[PBEsol] MoWAu8 [Cmmm]: bulk modulus = 199 GPa
[PET-MAD-S 1.6 (machine-learned potential)] B5P3Sb2 [R3m]: bulk modulus = 141 GPa
[PBEsol] ordered CuIn0.5Ga0.5S2 [I-42m]: bulk modulus = 82 GPa
[PBEsol] Ti2PdAl8 intermetallic [P4/mmm]: bulk modulus = 114 GPa
[PBEsol] lithium aluminum selenide (LiAlSe2) [P-3m1]: bulk modulus = 54 GPa
[PBEsol] NaTl4Br3I2 [C2/m]: bulk modulus = 16 GPa
[HSE06] Ir3PtSn8 intermetallic [Pm-3m]: bulk modulus = 126 GPa
[PBEsol] TiMo2Ni9 [Fmmm]: bulk modulus = 244 GPa
[r2SCAN+D3(BJ)] La2CuZn intermetallic [R3m]: bulk modulus = 29 GPa
[MACE-MPA-0 (machine-learned potential)] tungsten molybdenum nitride (W5MoN6) [P-6m2]: bulk modulus = 480 GPa
[PBEsol] Co4GaAl2Sn [Pmmm]: bulk modulus = 184 GPa
[PET-OMAD-S (machine-learned potential)] yttrium scandium gallium nitride (Y2Sc2GaN5) [Immm] (remark: doubtful: the cell is unstable against strain in DFT): bulk modulus = 178 GPa
[MACE-MPA-0 (machine-learned potential)] Zr3VCo2 intermetallic [Fmm2]: bulk modulus = 115 GPa
[SevenNet-0 (machine-learned potential)] Ba2Cu3O5 [Cmmm]: bulk modulus = 92 GPa
[PET-MAD-S 1.6 (machine-learned potential)] CaSnZnSb2 [Cmc21] (remark: doubtful: it relaxed to a cell whose proportions differ from the given one's by over 8%): bulk modulus = 40 GPa
[PBEsol] cadmium mercury zinc telluride (Cd2HgZn3Te6) [P3m1]: bulk modulus = 45 GPa
[PET-MAD-S 1.6 (machine-learned potential)] palladium antimonide (PdSb2) [Pnnm]: bulk modulus = 81 GPa
[SevenNet-l3i5 (machine-learned potential)] RuIrNiAl3 intermetallic [P4mm]: bulk modulus = 199 GPa
[MACE-MPA-0 (machine-learned potential)] ruthenium nickel silicide (RuNi2Si3) [P4/mmm]: bulk modulus = 218 GPa
[PET-OMat-S (machine-learned potential)] FeGaPb intermetallic [F-43m] (remark: not the ground state): bulk modulus = 59 GPa
[r2SCAN] IrPt2 intermetallic [P-3m1]: bulk modulus = 305 GPa
[PBEsol] Zr6CO2 [P-31m]: bulk modulus = 171 GPa
[PET-OMAD-S+D3(BJ) (machine-learned potential)] BaSeWO6 [P3]: bulk modulus = 50 GPa
[MACE-MPA-0 (machine-learned potential)] lanthanum ruthenium nickel phosphide (LaRuNiP2) [I-4m2]: bulk modulus = 106 GPa